- TiVCN (#160): PBE formation energy per atom -1.02 eV per atom